At the HSE06 on r²SCAN geometries level, an O atom (bonded to 2 Ga and 2 Zn; 3.09 Å from the defect) at an O vacancy holding one H (charge -1; as H on metal; the missing O was bonded to 2 In and 2 Zn; nearest metals Zn at 1.7 Å, Zn at 1.9 Å, In at 2.7 Å, In at 2.7 Å and Ga at 3.2 Å) in a-InGaZnO4 cooled at a rate of 270 × 10¹² K/s (remark: such values missed their lab check; a learned potential made the glass; metals trap two of the electrons, and in HSE06 such forms are almost never as stable as charge +1; includes a lasting rearrangement of the glass) shows a quadrupole coupling C_Q of ¹⁷O of -2.64 MHz.